Q: What does DFT-r2SCAN give for an O atom (bonded to 4 In; 2.67 Å from the defect) at an O vacancy (charge +2; the missing O was bonded to 3 In and 1 Ga; nearest metals Ga at 2.1 Å, In at 2.5 Å, In at 2.5 Å, In at 2.6 Å and Zn at 2.8 Å) in amorphous In-Ga-Zn-O (In:Ga:Zn = 4:1:1) (remark: not checked against measurements; a learned potential made the glass; without the cell's charged background, about 0.2 eV higher per unit of positive charge; with the core hole its sign may differ)?
A: The initial-state O 1s binding-energy shift (relative to its element's mean in the defect-free film) is 0.43 eV and the initial-state O 1s binding-energy shift (relative to the same atom without the defect) is 0.60 eV.

Q: What does RPBE//r2SCAN+rVV10 give for an inhibitor layer of butanethiol (bound by BuSH → C4H9S* + ½ H2) on bare (111) face of platinum (1.67 nm² periodic slab model) (remark: r2SCAN+rVV10 missed its lab check on layers' densities and losses)?
A: The reaction energy per added molecule (from 4.2 to 4.8 per nm²) is 0.35 eV, the reaction energy per added molecule (from 4.8 to 5.4 per nm²) is 0.89 eV and the reaction energy per added molecule (from 5.4 to 6 per nm²) is 3.06 eV.

Q: What does DFT (LDA) give for monoclinic (P21/c) HfO2 with N on 1.56% of the anion sites and F on 1.56% of the anion sites (Hf₃₂O₆₂NF supercell, zero stress)?
A: The mean static permittivity (at fixed strain) is 17.3, the lowest principal static permittivity (at fixed strain) is 14.3, the middle principal static permittivity (at fixed strain) is 18.0 and the highest principal static permittivity (at fixed strain) is 19.6.

Q: What does DFT-PBEsol give for wurtzite AlN with 16.7% Mg and 16.7% Ti on the cation sublattice ((0001) film, +3% biaxial strain, one Al₃₂Mg₈Ti₈N₄₈ SQS, single-domain) (remark: not checked against measurements; functionals disagree widely)?
A: The piezoelectric constant e33 is 3.37 C/m².

Q: What does BEEF-vdW on rev-vdW-DF2 geometries give for an ordered monolayer of the phosphonic acid C12H27O3P (R-PO(OH)2 → RPO3H* + ½ H2, R = dodecyl) on bare Ta(110) (remark: this kind of calculation missed its lab check)?
A: The packing density with the lowest energy per molecule (out of 3.72, 4.35 and 5.21) is 4.35 molecules/nm².

Task: estimate the DFT-r2SCAN result for an interstitial O2 molecule in amorphous InGaZnO4 of low density (4.75 g/cm³) (at a site beside a void where it rests at charge 0 as a triplet O2 molecule, with O bonded to no metal, and O bonded to no metal) (remark: a learned potential made the glass; not checked against measurements, and a related check on crystals missed; one site in one model).
Answer: transition level below conduction band (0/-1) 0.30 eV

Q: What does ωB97X-D3(BJ) give for gaseous TiPhCl3⁻ (doublet, anion of: trichloro(phenyl)titanium)?
A: The Ti-C distance (center to ligand) is 2.109 Å, the shortest Ti-Cl distance (center to ligand) is 2.288 Å, the longest Ti-Cl distance (center to ligand) is 2.296 Å, the smallest C-Ti-Cl angle is 102 degrees, the largest C-Ti-Cl angle is 107 degrees and the smallest Cl-Ti-Cl angle is 107 degrees.

Task: estimate the r2SCAN-D4/SMD//B3LYP-D4 result for the aqueous cleavage of the Si-Ge bond of SiH(GeH3)F-GeH3 (a cluster model of SiGe) by water (3 further explicit waters, in pure water, associative path) (remark: this method missed its lab check).
Answer: Gibbs energy of the reactant complex relative to the separated reactants (25 °C) 22.7 kJ/mol, Gibbs energy of the first intermediate relative to the separated reactants (adduct, 25 °C) 57.8 kJ/mol, Gibbs energy of the second transition state relative to the separated reactants (Si-Ge breaks, 25 °C) 68.7 kJ/mol, Gibbs energy of the second intermediate relative to the separated reactants (with the bond broken and a new group on the center, 25 °C) 58.3 kJ/mol and Gibbs energy of the product complex relative to the separated reactants (25 °C) -69.5 kJ/mol

Q: What does DFT-PBEsol give for a rutile cell of 16 TiO₂ formula units with 2 Ti replaced with Gd and 1 O atom removed (most stable arrangement identified, P1 cell fully relaxed at 0 GPa) (remark: not checked against measurements; the rutile cell is partly reconstructed; the rutile cell can't hold a distortion that may lower it)?
A: The lowest zone-center optical phonon (47-atom cell, no LO-TO splitting) is 43 cm-1 and the highest zone-center optical phonon (47-atom cell, no LO-TO splitting) is 831 cm-1.

Task: estimate the LAK on r2SCAN geometries result for an O atom (bonded to 4 In; 2.96 Å from the defect) at interstitial H (charge +1; as a hydroxyl; nearest metals In at 2.4 Å, Ga at 2.7 Å, In at 2.7 Å, In at 2.8 Å and In at 2.9 Å) in a-InGaO (In:Ga = 3:1) (remark: such values missed their lab check; a learned potential made the glass).
Answer: quadrupole coupling C_Q of ¹⁷O -1.69 MHz

Q: What does r2SCAN with semicore states give for an O atom (bonded to 2 In and 2 Ga at 1.83 to 2.54 Å) in a-InGaO (In:Ga = 1:5) (pristine structure from quench run 1) (remark: such values missed their lab check; a learned potential made the glass)?
A: The quadrupole coupling C_Q of ¹⁷O is -3.24 MHz.

Q: What does r2SCAN + T-matrix and Boltzmann transport give for an antimony atom occupying a zinc lattice site (Sb_Zn) in zincite (ZnO) (charge state +3, free-carrier scattering neglected, directionally averaged) (remark: this method missed its lab check on dopants that give free carriers; the defect's scattering is probably a little low; the change in the bonds probably reaches beyond the atoms calculated)?
A: The lattice thermal conductivity at 300 K (1e17 defects/cm³) is 48.0 W/(m K), the lattice thermal conductivity at 300 K (1e18 defects/cm³) is 46.9 W/(m K), the lattice thermal conductivity at 300 K (1e19 defects/cm³) is 40.8 W/(m K), the lattice thermal conductivity at 300 K (1e20 defects/cm³) is 22.9 W/(m K) and the lattice thermal conductivity at 300 K (1e21 defects/cm³) is 8.00 W/(m K).

Q: What does harmonic transition-state theory on rev-vdW-DF2 give for the reaction Ti(N(CH3)2)2* → Ti(CH3NCH2)(N(CH3)2)* + H* on Si-terminated TiSi(210) (axes b < c < a) (remark: this method missed its lab check on barriers; the barrier may be too low, as DFT didn't follow the whole path)?
A: The log10 of the forward rate constant in s⁻¹ (200 °C) is 7.0, the log10 of the forward rate constant in s⁻¹ (300 °C) is 8.0, the log10 of the forward rate constant in s⁻¹ (400 °C) is 8.8 and the log10 of the backward rate constant in s⁻¹ (300 °C, per site at unit coverages) is 8.0.

Task: estimate the r2SCAN+rVV10 result for the reaction MoCl5 → MoCl4* + Cl* on bare Rh(111) (0.99 nm² cell) (remark: not checked against measurements; r2SCAN+rVV10's magnetism here may be an artefact).
Answer: reaction energy (from the separated reactants to the adsorbed products, with the surface annealed) -5.43 eV

Task: estimate the harmonic transition-state theory on optB88-vdW//rev-vdW-DF2 result for the reaction MoH2Cp2* → MoHCp2* + H* on Mo(110) precovered with 11.4 O per nm² (1.75 nm² cell) (remark: the same calculation in rev-vdW-DF2 missed its lab check on clean surfaces' barriers; the layer has a lower arrangement that the search missed; the barrier may be far too high, as the path may not begin at the reactant's lowest pose; the layer rearranges into a higher form than its reference, and a lower one may exist; a lower path, on which other bonds change too, may exist; may be too fast, as any rise to the separated fragments isn't counted).
Answer: log10 of the forward rate constant in s⁻¹ (200 °C) -3.7, log10 of the forward rate constant in s⁻¹ (300 °C) -0.7, log10 of the forward rate constant in s⁻¹ (400 °C) 1.5 and log10 of the reaction probability per collision from the gas (300 °C, if the layer doesn't block it) -4.1

Task: estimate the HSE06 ΔSCF on r2SCAN+rVV10 geometries result for an F atom (bonded to Si of the surface) of reacted F2 (split into CH3F (with CH3 from the slab, with no bond to the surface) and F (on Si)) on low-cristobalite SiO₂(101) with surface Si–CH₃ species at an areal density of 4.9 nm⁻² (adsorbed at a surface density of 0.61 × 10¹⁴ per cm²) (remark: its lab check passed, but had no case like this; other products may be lower).
Answer: core-level F 1s binding energy (from the vacuum level of the adsorbate-free surface, calibrated to one measured line) 691.60 eV

Task: estimate the r2SCAN+rVV10 result for antipolar Pbca-Hf₀.₅Zr₀.₅O₂ with 12.5% of the host cations replaced by cerium (no applied stress, one SQS realization with cell contents Hf₁₄Zr₁₄Ce₄O₆₄).
Answer: mean Bader charge of Ce 2.41 e, mean Bader charge of Hf 2.73 e, mean Bader charge of Zr 2.69 e and mean Bader charge of O -1.34 e

Task: estimate the DFT-HSE06 result for copper at an interstitial site (Cuᵢ) in FeSi-type RuSi in #198 (remark: this charge state isn't settled).
Answer: distance from the Cu atom to its nearest neighbour, Si (charge -1) 2.08 Å

Q: What does transition-state theory with Eckart tunneling on PW6B95-D3(BJ)//ωB97X-D3(BJ) give for the gas-phase reaction CH3CH2SH + SiH(OSiH3)3 → H2 + Si(OSiH3)3(SCH2CH3) (second reactant: a molecular model of a hydride; surface modeled: silica) (remark: not checked against measurements)?
A: The log10 of the rate constant in cm³ molecule⁻¹ s⁻¹ (100 °C, high-pressure limit) is -40.9, the log10 of the rate constant in cm³ molecule⁻¹ s⁻¹ (200 °C, high-pressure limit) is -35.7, the log10 of the rate constant in cm³ molecule⁻¹ s⁻¹ (300 °C, high-pressure limit) is -32.3 and the log10 of the rate constant in cm³ molecule⁻¹ s⁻¹ (400 °C, high-pressure limit) is -29.8.

Task: estimate the transition-state theory on r2SCAN+rVV10 result for one Ar atom in hydrogenated amorphous silicon carbonitride (a-SiCN:H, 21 at.% H, Si₄₆N₃₂C₂₆H₂₈ cell) (migration bottleneck in a single cell, within a ring of 8 Si, 4 C and 4 N, nearest atom of the unperturbed glass 1.57 Å from the center, Ar–H the shortest contact at 2.12 Å) (remark: not checked against measurements; the glass is a bond-switching model; uncertain by an order of magnitude or more; a real film may be far more permeable).
Answer: log10 of the permeability in mol/(m s Pa) (that cell's, dilute gas, 25 °C) -48.1, log10 of the permeability in mol/(m s Pa) (that cell's, dilute gas, 200 °C) -35.6 and log10 of the permeability in mol/(m s Pa) (that cell's, dilute gas, 400 °C) -29.2

Task: estimate the LAK on r2SCAN geometries result for an O atom (bonded to 1 In and 3 Zn; 3.36 Å from the defect) at an O vacancy holding one H (charge -1; as H on metal; the missing O was bonded to 4 Zn; nearest metals Zn at 1.9 Å, Zn at 2.1 Å, Zn at 2.1 Å, Zn at 2.8 Å and Zn at 3.0 Å) in amorphous In-Ga-Zn oxide (In:Ga:Zn = 1:1:4) (remark: such values missed their lab check; a learned potential made the glass; it may ionize in a larger cell; metals trap two of the electrons, and in HSE06 such forms are almost never as stable as charge +1).
Answer: quadrupole coupling C_Q of ¹⁷O -2.96 MHz

Q: What does r2SCAN + Boltzmann transport give for D022 Al₃Ta (tetragonal D0_22-ordered, space group I4/mmm (No. 139)) (remark: this method missed its lab check)?
A: The phonon-limited resistivity at 373 K (along a) is 29.0 μΩ cm, the phonon-limited resistivity at 373 K (along c) is 29.7 μΩ cm and the phonon-limited resistivity at 373 K (averaged over directions) is 29.3 μΩ cm.

Q: What does HSE06-D3(BJ)//r2SCAN+rVV10 give for the reaction N-H* + MoO2(acac)2 → N-MoO(OH)(acac)2* (MoO2(acac)2 = bis(acetylacetonato)dioxomolybdenum) on amorphous Si₃N₄ surface with 4.3 NH₂ nm⁻² and 4.3 NH nm⁻² (2.33 nm² periodic slab model) (remark: not checked against measurements; its edge-sharing tetrahedra may be unusually reactive; one patch of a glass that a learned potential made; the slab has a lower form)?
A: The reaction energy (from the separated reactants to the adsorbed products, with the surface annealed) is -0.85 eV.

Q: What does ωB97M-V//r2SCAN+rVV10 give for the reaction N-H* + MoOF4 → N-MoF4(OH)* on NH₂/NH₃-terminated AlN(0001), with NH₂ on 3/4 and NH₃ on 1/4 of the topmost Al atoms (1.00 nm² periodic slab model) (remark: r2SCAN+rVV10 missed its lab check on barriers; a lower path may exist; includes a surface proton's move; other bonds change too; the polar slab has an unscreened field)?
A: The activation barrier (from the adsorbed state) is 0.93 eV.

Q: What does LAK give for an O vacancy in a stack of amorphous Ta₂O₅ sandwiched between TiN(001) electrodes (interface 2, 2.1 Å from the electrode's outermost plane, site bonded to 2 Ta and 1 Ti, 8.6×10¹³ /cm²) (remark: one site in one model; not checked against measurements)?
A: The formation energy at the electrode's Fermi level (against O2 molecules) is 6.28 eV, the scavenging energy to move this site's O into the electrode (negative if favourable) (on an inner site of the electrode's N, which is pushed towards the interface or into it) is 6.83 eV, the scavenging energy to move this site's O into the electrode (negative if favourable) (in a vacancy of N that the electrode already has) is 1.66 eV and the energy to move this site's O to the nearer interface (negative if favourable) is 3.39 eV.

Task: estimate the DFT-PBEsol result for a monovacancy (V_Co) in face-centered cubic Co (remark: the same calculation in RPBE missed its lab check).
Answer: relaxation volume -3.3 Å³, slope of the formation energy with tensile biaxial strain in the (111) plane 73 meV/% and slope of the formation energy with tensile strain under uniaxial stress along [100] 13 meV/%

Q: What does r2SCAN ΔSCF on HSE06 geometries give for a Si atom (bonded to 4 O at 1.58 to 1.74 Å; 2.3 Å from the defect's centre; 3.3 Å into the amorphous SiO2 from the interface) at interstitial H (charge +1; 4.3 Å into the amorphous SiO2 from the interface) in a stack of (110)Si/SiO₂ structure (remark: atoms' shifts narrowly missed their lab check; one small model of the interface; the frozen core made Si's shifts 12% too large in test molecules; includes this model's interface dipole)?
A: The core-level Si 2p binding-energy shift (relative to the mean line inside the Si without the defect) is 5.40 eV.

Q: What does r2SCAN-D4//ωB97X-D3(BJ) give for the ionizing electron–Co(SiCl₃)(CO)₄ collision in the gas phase that yields the Co(CO)₄ cation, a neutral SiCl₃ fragment and 2 free electrons (remark: not checked against measurements; the double hybrid and the other functionals disagree; a ground state's spin is unsure)?
A: The thermochemical threshold energy at 0 K is 10.69 eV.

Q: What does DFT-PBEsol give for H at the coincidence interface of Cu(111) with O-terminated α-quartz SiO2(0001) (one solute atom per 0.66 nm², matched at 4:1 surface cells, rotated by 0°, SiO2 strained by 2.8% and 2.8%) (remark: the same calculation in r2SCAN missed its lab check; an idealized interface, with no sites tried inside the SiO2; the conductor would break within itself first; the bare oxygen-rich face may have a lower form)?
A: The Rice-Wang change in the work of separation per solute atom (negative if embrittling) (solute on the Cu fracture surface) is 0.14 eV.

Task: estimate the optB88-vdW//rev-vdW-DF2 result for the conversion of NH₂* + O* into NH* + OH* on the Si-terminated PtSi(011) slab (bulk cell with b < a < c) (remark: the same calculation in rev-vdW-DF2 missed its lab check; the surface itself rearranges).
Answer: activation barrier from the separately adsorbed reactants 0.53 eV

Q: What does rev-vdW-DF2 on r2SCAN+rVV10 geometries give for one HCl molecule in hydrogenated amorphous silicon carbonitride (a-SiCN:H, 39 at.% H, Si₃₆N₂₂C₂₈H₅₄ cell) (diffusion bottleneck in a single cell, its center 0.98 Å from the closest atom of the guest-free glass, closest contact d(H···H) = 2.05 Å) (remark: not checked against measurements; the glass is a bond-switching model; for the intact gas, which may also react with the glass; the gas reacts beyond the saddle)?
A: The barrier to permeation (highest point of the easiest path through the glass, relative to the free gas) is 1.73 eV and the barrier to diffusion (highest point of the easiest path through the glass, relative to the lowest site) is 2.21 eV.

Q: What does DD-PBE0 give for a-InGaZnO (In:Ga:Zn = 1:1:2) with one O atom replaced by F (site average) (remark: a learned potential made the glass; not checked against measurements; some of its traps are shallow in r2SCAN, and may ionise in a larger cell)?
A: The transition level below conduction band (+1/-1) is -0.15 eV.